Computed values

crystal; space group; case; method; remark; net spin moment [μB per atom]
HfV₂PtS₈; C2/m; -; PBEsol; -; 0.16
CeLiGe; P6₃/mmc; -; HSE06; -; 0.34
MnCoPtAl; F4̄3m; -; r2SCAN+rVV10; -; 1.25
Au3Co2NiO6; C2/m; -; r2SCAN+rVV10; not the ground state; 0.10
Mn₆SSe₂Te₃; Pm; on the lattice of Mg6SSe2Te3; r2SCAN+rVV10; -; 2.50
ZnRh2; Fd-3m; on the lattice of MgRh2; r²SCAN; doubtful; 0.18
LiFeF₆; P312; -; HSE06; -; 0.38
Nb₂MnVPt₄; Cmmm; -; AM05; -; 0.29